Computed values

Formula, Space group, System, Theory, Remark, Result
Sn2GeSi, No. 11, -, HSE06, -, calculated Eg^dir 0.592 eV
Pt3Pd2Zn4, No. 164, "(11-20)-oriented surface, d_slab = 4.3 Å", HSE06, -, N(E) within ~0.2 eV of EF 0.305 states/eV per atom
Ca2ScPt7P3, I-4m2, "neutral P vacancy (4-fold site), 26-atom cell, from the pure elements", MACE-MPA-0 (machine-learned potential), -, E_f 2.76 eV
BeCu2I4, No. 121, -, PBEsol, -, stiffness matrix element C13 23.64 GPa; stiffness matrix element C33 41.78 GPa; stiffness matrix element C44 22.13 GPa; Poisson's ratio (Voigt–Reuss–Hill average) 0.274; longitudinal sound speed in the polycrystalline material 2.959 km/s; polycrystalline transverse sound velocity 1.651 km/s
Mn3Sn2, No. 166, "(10-11)-oriented surface, d_slab = 4.5 Å", PBEsol, not the ground state; doubtful, average nearest-neighbor distance 2.474 Å; distance between the top and bottom atomic planes of the slab 4.000 Å
niobium monoxide (NbO), No. 221, "Si replacing Nb, substituted fraction x = 1/12", PBEsol, -, N(E) within ~0.4 eV of EF 0.370 states/eV per atom
La2PdGa, No. 123, "(110)-oriented surface, d_slab = 7.7 Å", r²SCAN, -, workfunction 3.01 eV
YNiAu, No. 14, "(001)-oriented surface, d_slab = 13.7 Å", rMS-RPBEl, -, N(E) within ~0.2 eV of EF 0.663 states/eV per atom